Calculated properties

Al₃Au₂IrZr₂Hf (space group #38), (010) surface plane, terminated by Zr over Au
functional: r2SCAN
work function: 3.47 eV

RbNbO₃ (rubidium niobate) (space group #99), Tb substituting for Rb
functional: r2SCAN with HSE06 band edges
remark: further charges may be stable; 4f levels left out
transition level above valence band (+2/+1): 3.01 eV
transition level below conduction band (+2/+1): 0.06 eV
transition level below conduction band (+1/0): 0.01 eV